## polar orthorhombic (Pca21) Hf₀.₅Zr₀.₅O₂ with Zn on 3.12% of the cation sites and compensating vacancies on 1.56% of the O sites, single-domain (111) epitaxial film at +2% in-plane biaxial strain, single Zr₁₆Hf₁₅ZnO₆₃ SQS, 1 ∥ long axis, 3 ∥ polarization defined relative to the fluorite phase
DFT-PBEsol results
remark: not checked against measurements
piezoelectric constant d33,f of a clamped film (along its normal): 0.33 pm/V

## O vacancy with 2 N in place of 2 O beside it near the interface of monoclinic HfO2(001) on amorphous SiO2, 0.7 Å from interface 1 in m-HfO₂
HISS results
remark: one site in one model; a metastable level in HSE06; the same calculation in HSE06 missed its lab check
transition level above valence band of monoclinic HfO2 (+1/0): 2.69 eV

## amorphous indium gallium zinc oxide with an atomic ratio of In:Ga:Zn = 2:1:2, O atom (bonded to 3 In and 1 Ga; 3.96 Å from the defect) at interstitial H (charge -1; as a hydroxyl; nearest metals In at 2.7 Å, Zn at 2.7 Å, Zn at 2.7 Å, Ga at 2.9 Å and Zn at 3.0 Å)
DFT-r2SCAN results
remark: not checked against measurements; a learned potential made the glass; metals trap two of the electrons, and in HSE06 such forms are almost never as stable as charge +1; includes a lasting rearrangement of the glass; without the cell's charged background, about 0.2 eV higher per unit of positive charge; with the core hole its sign may differ
initial-state O 1s binding-energy shift (relative to its element's mean in the defect-free film): -0.04 eV
initial-state O 1s binding-energy shift (relative to the same atom without the defect): -0.09 eV

## hexagonal SiC (P6₃mc), substitutional F on the C site at the C-core vacancy-type Frank partial, 4H polytype, b = 1/4[0001], line direction ⟨11-20⟩, fault plane (0001), lowest-energy core found, one defect every 12.3 Å along the line
DFT-r2SCAN results
remark: this method missed its lab check in Si
binding energy to the dislocation (positive if they attract, Fermi level 0.57 eV above the valence band): 3.91 eV
binding energy to the dislocation (positive if they attract, Fermi level 1.74 eV above the valence band): 4.75 eV